Computed values

Cu2NiBa3(001) surface (C2/m); RPBE; dissociative adsorption barrier of gas-phase NH3 (RPBE): 0.83 eV; RPBE activation energy for NH3* dissociation: 1.19 eV; RPBE transition-state energy for NH3 dissociation: 0.83 eV; RPBE E_ads(NH3, molecular): -0.37 eV; RPBE dissociative adsorption energy of NH3 (adjacent fragments): -0.95 eV
Sr2Sb (I4/mmm), (110) surface; RPBE (remark: on (110), nearest to Sr); dissociative adsorption barrier of gas-phase NH3 (RPBE): 0.23 eV; RPBE activation energy for NH3* dissociation: 0.92 eV; RPBE transition-state energy for NH3 dissociation: 0.23 eV
Cu4Tm3Ge4(121) surface (Immm); RPBE (remark: on (121), nearest to Ge and Tm); dissociative adsorption barrier of gas-phase NH3 (RPBE): 0.26 eV; RPBE activation energy for NH3* dissociation: 1.15 eV; RPBE transition-state energy for NH3 dissociation: 0.26 eV